Computed values

Formula & Case & Theory & Bader charge on the reacting S atom in the transition state [e] & Bader charge on the reacting O atom in the transition state [e] & Bader charge on the reacting H atom in the transition state [e] \\
\hline
bare (110) face of tungsten & reaction C8H17S* + H2O → OctSH + OH* at a full inhibitor layer of 1-octanethiol (bound by OctSH → C8H17S* + ½ H2; 6.1 per nm²), 1.48 nm² supercell & r2SCAN+rVV10 & -0.46 & -1.22 & 0.38 \\